Calculated properties

According to rev-vdW-DF2, the reaction Ru(acac)3* + O* → Ru(acac)2* + CH3C(O)2CHC(CH3)O* on Ru(0001) precovered with 5.0 O per nm² (1.59 nm² cell, acac: acetylacetonate) (remark: the barrier may be far too high, as the path may not begin at the reactant's lowest pose; the barrier may be too low, as DFT didn't follow the whole path; DFT didn't follow the whole path) has a ruthenium-oxygen distance in the activated complex (bond being broken) of 2.06 Å, a forming C-O bond distance at the TS of 1.76 Å, a magnitude of the TS imaginary frequency with the slab atoms held fixed of 321 cm⁻¹, a net adsorbate charge at the transition state from Bader analysis of -1.69 e and a ZPVE correction to the forward barrier height of 0.02 eV.